DFT results

Substitutional osmium on the germanium site ($\mathrm{Os_{Ge}}$) in rutile GeO$_{2}$ (net spin 0 μB at charge +2 and 1 μB at charge +1) was studied in HISS (remark: a lower electronic state was found; such barriers missed their lab check, and real ones can be far lower), where its classical capture barrier from the configuration-coordinate curves (hole capture at charge +1) equals 0.02 eV and its Marcus capture barrier (hole capture at charge +1) equals 0.02 eV.

Interstitial H next to interstitial O in monoclinic HfO2 (P21/c) (net spin 1 μB at charge -2 and 0 μB at charge -3, in a metastable form at charge -3) was studied in DD-r²SCAN (remark: one charge is never the lowest (negative U); the pair isn't bound at some charges; the carrier changes its orbital on the way; one vibration describes it poorly; the host also self-traps holes; such barriers missed their lab check, and real ones can be far lower), where its classical capture barrier from the configuration-coordinate curves (hole capture at charge -3) equals 0.96 eV.

Within r2SCAN, the fluorine-hydrogen pair ($\mathrm{F_{O}}$–$\mathrm{H_{i}}$) in zincite (ZnO) (net spin 1 μB at charge +1 and 0 μB at charge 0) (remark: one charge is never the lowest (negative U); the pair isn't bound at some charges; one vibration describes it poorly; such barriers missed their lab check, and real ones can be far lower) is found to have a classical capture barrier from the configuration-coordinate curves (electron capture at charge +1) of 0.01 eV and a classical capture barrier from the configuration-coordinate curves (hole capture at charge 0) of 0.06 eV.

The tungsten-oxygen pair ($\mathrm{W_{In}}$–$\mathrm{O_{i}}$) in InGaZnO$_{4}$ (P2/m, #10) (with its cations ordered, on the In site with 6 O neighbours at a mean 2.19 Å, net spin 0 μB at charge +3 and 1 μB at charge +2, in a metastable form at charge +3) was studied in r2SCAN (remark: one charge is never the lowest (negative U); the carrier changes its orbital on the way; from an extrapolated curve; such barriers missed their lab check, and real ones can be far lower), where its classical capture barrier from the configuration-coordinate curves (electron capture at charge +3) equals 0.15 eV, its Marcus capture barrier (electron capture at charge +3) equals 0.15 eV and its Marcus capture barrier (hole capture at charge +2) equals 0.31 eV.

Within HSE06, substitutional magnesium on the zirconium site ($\mathrm{Mg_{Zr}}$) in monoclinic ZrO$_{2}$ (P2$_{1}$/c, #14) (net spin 1 μB at charge -1 and 0 μB at charge -2) (remark: one charge is never the lowest (negative U); the host also self-traps holes; from an extrapolated curve; such barriers missed their lab check, and real ones can be far lower) is found to have a classical capture barrier from the configuration-coordinate curves (hole capture at charge -2) of 0.00 eV and a Marcus capture barrier (hole capture at charge -2) of 0.01 eV.

Substitutional tungsten on the aluminum site ($\mathrm{W_{Al}}$) in sapphire (Al$_{2}$O$_{3}$) (net spin 3 μB at charge 0 and 2 μB at charge -1) was studied in DD-r²SCAN (remark: a lower state was found; such barriers missed their lab check, and real ones can be far lower), where its classical capture barrier from the configuration-coordinate curves (electron capture at charge 0) equals 0.08 eV and its Marcus capture barrier (electron capture at charge 0) equals 0.04 eV.

The nitrogen-vacancy pair ($\mathrm{N_{O}}$–$\mathrm{V_{O}}$) in beta-Ga$_{2}$O$_{3}$ (C2/m, #12) (on the O site with 4 Ga neighbours at a mean 2.01 Å and the O site with 3 Ga neighbours at a mean 1.87 Å, net spin 0 μB at charge +3 and 1 μB at charge +2) was studied in HISS (remark: a lower electronic state was found; the pair isn't bound at some charges; from an extrapolated curve; such barriers missed their lab check, and real ones can be far lower), where its classical capture barrier from the configuration-coordinate curves (electron capture at charge +3) equals 0.03 eV and its Marcus capture barrier (electron capture at charge +3) equals 0.01 eV.

Within HSE06, an iron interstitial defect ($\mathrm{Fe_{i}}$) in α-GaN (net spin 4 μB at charge +2 and 3 μB at charge +1) (remark: such barriers missed their lab check, and real ones can be far lower) is found to have a classical capture barrier from the configuration-coordinate curves (electron capture at charge +2) of 0.21 eV, a Marcus capture barrier (electron capture at charge +2) of 0.21 eV and a Marcus capture barrier (hole capture at charge +1) of 0.50 eV.

The silicon-vacancy pair ($\mathrm{Si_{Al}}$–$\mathrm{V_{Al}}$) in wurtzite AlN (net spin 2 μB at charge 0 and 1 μB at charge -1) was studied in HSE06 (remark: the carrier moves to other atoms on the way, and a lower barrier may exist; the carrier changes its orbital on the way; from an extrapolated curve; such barriers missed their lab check, and real ones can be far lower), where its classical capture barrier from the configuration-coordinate curves (hole capture at charge -1) equals 1.40 eV.

Substitutional phosphorus on the silicon site ($\mathrm{P_{Si}}$) in sinoite (Si$_{2}$N$_{2}$O) (net spin 0 μB at charge +1 and 1 μB at charge 0) was studied in r2SCAN (remark: one charge is never the lowest (negative U); from an extrapolated curve; such barriers missed their lab check, and real ones can be far lower), where its classical capture barrier from the configuration-coordinate curves (electron capture at charge +1) equals 0.20 eV, its Marcus capture barrier (electron capture at charge +1) equals 0.21 eV and its Marcus capture barrier (hole capture at charge 0) equals 0.47 eV.

Within DD-r²SCAN, substitutional carbon on the oxygen site ($\mathrm{C_{O}}$) in c-In$_{2}$O$_{3}$ (net spin 1 μB at charge +5 and 0 μB at charge +4, in a metastable form at charge +4) (remark: it has rearranged away from the named sites; one charge is never the lowest (negative U); the same atoms are lower as another defect; an unsure charge correction; the host also self-traps holes; such barriers missed their lab check, and real ones can be far lower) is found to have a classical capture barrier from the configuration-coordinate curves (hole capture at charge +4) of 0.29 eV.

Within HSE06, the gallium-zirconium pair ($\mathrm{Ga_{Si}}$–$\mathrm{Zr_{Si}}$) in quartz (SiO$_{2}$) (P3$_{2}$21, #154) (net spin 2 μB at charge +1 and 1 μB at charge 0, in a metastable form at charge 0) (remark: it has rearranged away from the named sites; the same atoms are lower as another defect; the carrier changes its orbital on the way; one vibration describes it poorly; from an extrapolated curve; such barriers missed their lab check, and real ones can be far lower) is found to have a classical capture barrier from the configuration-coordinate curves (hole capture at charge 0) of 1.35 eV and a Marcus capture barrier (hole capture at charge 0) of 0.39 eV.

The hydrogen-hydrogen pair ($\mathrm{H_{i}}$–$\mathrm{H_{i}}$) in beta-Si$_{3}$N$_{4}$ (P6$_{3}$/m, #176) (net spin 0 μB at charge +2 and 1 μB at charge +1) was studied in HISS (remark: one charge is never the lowest (negative U); the pair isn't bound at some charges; one vibration describes it poorly; such barriers missed their lab check, and real ones can be far lower), where its classical capture barrier from the configuration-coordinate curves (hole capture at charge +1) equals 0.04 eV.